First-principles data

ordered AgTe$_{0.5}$S$_{1.5}$ (space group Cc, monoclinic) by r2SCAN → maximum thickness-shear-mode (TSM) coupling coefficient k² 11.7 %, maximum e$_{31}$,f 0.40 C m⁻², maximum piezoelectric energy-harvesting figure of merit (FOM) 1.4 GPa
Sr3V2O8 (space group R-3m) by r2SCAN → spontaneous polarization 0.0 μC/cm²